| formula | space group | functional | result |
|---|---|---|---|
| C11H13N5O4S | P-1, No. 2 | r2SCAN+rVV10 | number of 2p electrons per nitrogen atom in filled states 3.7; N 2p-band center vs. VBM (occupied states) -4.82 eV; number of 3p electrons per sulfur atom in filled states 1.5; S 3p-band center vs. VBM (occupied states) -7.91 eV |
| Sc2Mn5AlB2 | P4/mbm, No. 127 | r2SCAN | number of 3d electrons per scandium atom in filled states 1.9; Sc 3d-band center vs. E_F (occupied states) -2.16 eV; number of 3d electrons per manganese atom in filled states 5.8; Mn 3d-band center vs. E_F (occupied states) -2.57 eV; number of 3p electrons per aluminum atom in filled states 2.7; Al 3p-band center vs. E_F (occupied states) -3.07 eV |
| Ga2(TeO3)3·3H2O | R3c, No. 161 | r2SCAN | number of 4s electrons per gallium atom in filled states 0.5; Ga 4s-band center vs. VBM (occupied states) -6.39 eV; number of 4p electrons per gallium atom in filled states 0.8; Ga 4p-band center vs. VBM (occupied states) -4.23 eV; number of 1s electrons per hydrogen atom in filled states 0.4; H 1s-band center vs. VBM (occupied states) -7.39 eV |
| Pd8Ge2Bi | C2/m, No. 12 | r2SCAN | number of 4d electrons per palladium atom in filled states 9.3; Pd 4d-band center vs. E_F (occupied states) -2.94 eV; number of 4s electrons per germanium atom in filled states 1.4; Ge 4s-band center vs. E_F (occupied states) -9.61 eV; number of 4p electrons per germanium atom in filled states 2.7; Ge 4p-band center vs. E_F (occupied states) -4.44 eV |
| LaSc2Co | P4/mmm | r2SCAN | number of 5d electrons per lanthanum atom in filled states 2.7; La 5d-band center vs. E_F (occupied states) -1.02 eV; number of 4f electrons per lanthanum atom in filled states 0.1; La 4f-band center vs. E_F (occupied states) -0.60 eV; number of 3d electrons per scandium atom in filled states 1.8; Sc 3d-band center vs. E_F (occupied states) -1.46 eV |
| β-MoO3 | P21/c | r2SCAN | number of 4d electrons per molybdenum atom in filled states 3.3; Mo 4d-band center vs. VBM (occupied states) -4.20 eV; number of 2p electrons per oxygen atom in filled states 4.7; O 2p-band center vs. VBM (occupied states) -2.52 eV |
| BaSn2Sb2 | R-3m, No. 166 | r2SCAN+rVV10 | number of 5p electrons per barium atom in filled states 6.0; Ba 5p-band center vs. E_F (occupied states) -14.52 eV; number of 5s electrons per tin atom in filled states 1.8; Sn 5s-band center vs. E_F (occupied states) -6.98 eV; number of 5p electrons per tin atom in filled states 2.2; Sn 5p-band center vs. E_F (occupied states) -3.32 eV |
| MnIrCuGa | F-43m, No. 216 | r2SCAN | number of 4s electrons per gallium atom in filled states 1.3; Ga 4s-band center vs. E_F (occupied states) -7.78 eV; number of 4p electrons per gallium atom in filled states 2.6; Ga 4p-band center vs. E_F (occupied states) -4.30 eV |
| Sr3In2(SeO3)6 | R-3c, No. 167 | r2SCAN | number of 5s electrons per indium atom in filled states 0.5; In 5s-band center vs. VBM (occupied states) -5.60 eV; number of 5p electrons per indium atom in filled states 0.8; In 5p-band center vs. VBM (occupied states) -4.06 eV; number of 4p electrons per selenium atom in filled states 2.1; Se 4p-band center vs. VBM (occupied states) -4.61 eV |
| Pb2Pa2S7 | Imm2 | r2SCAN | number of 6s electrons per lead atom in filled states 1.9; Pb 6s-band center vs. VBM (occupied states) -7.03 eV; number of 6p electrons per lead atom in filled states 1.5; number of 6d electrons per protactinium atom in filled states 2.6; number of 5f electrons per protactinium atom in filled states 1.6; Pa 5f-band center vs. VBM (occupied states) -1.89 eV |
| Y4Ga2N | I4/mmm | r2SCAN | number of 2p electrons per nitrogen atom in filled states 4.1; N 2p-band center vs. E_F (occupied states) -3.48 eV |
| V3ZnC | Cmcm, No. 63 | r2SCAN | number of 3d electrons per vanadium atom in filled states 4.0; V 3d-band center vs. E_F (occupied states) -1.94 eV; number of 3d electrons per zinc atom in filled states 9.9; Zn 3d-band center vs. E_F (occupied states) -7.24 eV; number of 2p electrons per carbon atom in filled states 3.4; C 2p-band center vs. E_F (occupied states) -4.37 eV |
| KPdHfF7 | Pnna, No. 52 | r2SCAN | number of 3p electrons per potassium atom in filled states 6.0; K 3p-band center vs. VBM (occupied states) -10.97 eV; number of 4d electrons per palladium atom in filled states 8.3; Pd 4d-band center vs. VBM (occupied states) -1.45 eV; number of 5d electrons per hafnium atom in filled states 1.4; Hf 5d-band center vs. VBM (occupied states) -4.61 eV |
| C12H36Cl2P4W | I-42m | r2SCAN+rVV10 | number of 5d electrons per tungsten atom in filled states 5.1; W 5d-band center vs. VBM (occupied states) -1.85 eV; number of 2p electrons per carbon atom in filled states 3.6; number of 3p electrons per phosphorus atom in filled states 2.9; number of 1s electrons per hydrogen atom in filled states 0.6; H 1s-band center vs. VBM (occupied states) -6.65 eV |
| Rb2CuHgCl6 | I4/mmm, No. 139 | r2SCAN+U+rVV10 | number of 3p electrons per chlorine atom in filled states 5.6; Cl 3p-band center vs. VBM (occupied states) -2.02 eV |
| Pb2Fe(CN)6 | P-3 | r2SCAN+rVV10 | number of 2p electrons per carbon atom in filled states 2.4; C 2p-band center vs. VBM (occupied states) -3.88 eV; number of 2p electrons per nitrogen atom in filled states 3.7; N 2p-band center vs. VBM (occupied states) -3.55 eV |